Simulation summary

| Compound | Space group | System | Theory | Minimum optical phonon frequency ω_min at the Γ point (imaginary modes negative) [cm⁻¹] |
|---|---|---|---|---|
| orthorhombic In3GaPSb3 | Pmm2 | - | PBEsol | 34.36 |
| Ca2FeVO6 | P4/mmm | - | SevenNet-0 (machine-learned potential) | -216.6 |
| cubic Ta3Ag | Pm-3m | - | PBEsol | 120.6 |
| tetragonal CaLi2 | I4/mmm | - | PBEsol | 175.6 |
| TaNiSi | F-43m | - | WC | 238.2 |
| tetragonal Li4Ti2SnSiO10 | P-4m2 | - | SevenNet-l3i5 (machine-learned potential) | -95.33 |
| tetragonal Fe6PtPd | P4/mmm | - | PET-OMat-S (machine-learned potential) | 87.96 |
| trigonal SiGe | P3m1 | uniaxially strained by +3.6% along [11-20], zero transverse strain | PBEsol | 52.89 |